Computed values

Calculations on the reaction GeCl2(g) + Cl* → GeCl3* (insertion in a surface bond) at a surface Ge atom on Cl-covered Ge(001)-2×1 (2.56 nm² cell) with r2SCAN+rVV10 yield a Ge-Ge distance at the transition state (a bond that the reaction forms) of 2.65 Å, a Ge-Cl distance at the transition state (a bond that the reaction forms) of 2.50 Å, a Ge-Cl distance at the transition state (a bond that the reaction breaks) of 2.49 Å and a lower bound on the transition state's imaginary frequency of 93 cm-1.